Calculations on rock salt LiCl in Fm-3m (+2.4% biaxial strain in the (110) plane) with PBE yield a CBM effective mass of 0.47 m₀. Calculations on Zn6S5Te in Cm (-1% uniaxial strain along [100]) with PBE yield a CBM effective mass of 0.15 m₀. With PBEsol, we obtain for ordered In0.4Al0.6P0.4As0.6 in R3m (at 2 GPa) a CBM effective mass of 0.35 m₀. Calculations on ordered Ge1.5Sn1.5N4 in R-3m (+2% biaxial strain in the (11-20) plane, other dimensions held) with rSCAN yield a CBM effective mass of 0.12 m₀. Calculations on ZnCdMg4O6 in Cm with PBE yield a CBM effective mass of 0.25 m₀. With r²SCAN+D3(BJ), we obtain for a sheet of SnSSe (+6% biaxial strain in its plane) a CBM effective mass of 0.40 m₀. Calculations on α-Ga4GeO8 in C2/m with PBEsol yield a CBM effective mass of 0.26 m₀. Calculations on ordered In0.5Al0.5N in P-6m2 with PBEsol yield a CBM effective mass of 0.14 m₀. With PBE, we obtain for GeZrSi2O8 in I-4 a CBM effective mass of 0.42 m₀. Calculations on ordered Ni2Si0.5Ge0.5O4 in F-43m (-4.5% biaxial strain in the (001) plane, other dimensions held) with PBE (remark: doubtful) yield a CBM effective mass of 0.85 m₀. Calculations on ordered Sc0.5Al0.5N in P3m1 with PBE yield a CBM effective mass of 0.30 m₀. Calculations on ordered In0.5GaAl0.5S3 in R3 with RPBE yield a CBM effective mass of 0.12 m₀. Calculations on H2CdGeO4 in Pm (-1% biaxial strain in the (001) plane) with r2SCAN yield a CBM effective mass of 0.28 m₀. Calculations on GaAlP2 in P3m1 with PBE+D3 yield a CBM effective mass of 0.36 m₀. Calculations on AgCuHgI4 in P222 with GFN1-xTB (tight binding) (remark: doubtful) yield a CBM effective mass of 0.27 m₀. Calculations on Sc2In3AlN6 in Amm2 (-3% uniaxial strain along [010]) with PBEsol yield a CBM effective mass of 0.19 m₀.